Simulation summary

crystal & space group & system & experiment & theory & calculated band gap E$_{g}$ [eV] \\
\hline
Sc$_{2}$CF$_{2}$ & R$\bar{3}$m & sheared by +1.5% between the [11$\bar{2}$0] and [0001] axes & - & HSE06+D3(BJ) & 1.83 \\
iron(III) arsenate & I4$_{1}$/a & at a pressure of 6 GPa & - & r2SCAN+rVV10 & 1.79 \\
CoNi$_{4}$ & I4/m & - & - & HSE12 & 0.00 \\
CaCo2Ga2 & I4/mmm & on the lattice of CaCo2Si2 & - & MS0 & 0.00 \\
ScCo$_{2}$Ga$_{2}$ & I4/mmm & - & - & MGGAC & 0.00 \\
MnRhCoGe & F-43m & -1% uniaxial strain along [111] & - & hybrid DFT (HSE06) & 0.00 \\
YFO & R$\bar{3}$c & - & YFeO3 (Pnma): band gap = 2.6 eV & PBEsol+DMFT & 2.94 \\
Hf4Pd4TlInSb2 & I-4 & - & - & DFT (PBEsol) & 0.36 \\